Ru(10$\bar{1}$5) with adsorbed RuO$_{3}$(OH); rev-vdW-DF2; shortest bond from adsorbate Ru to surface Ru 2.67 Å; d(O_ads–Ru_surf), shortest 1.85 Å; length of the longest Ru-O bond within the adsorbed species 2.15 Å; r(O–H) within the adsorbate 0.98 Å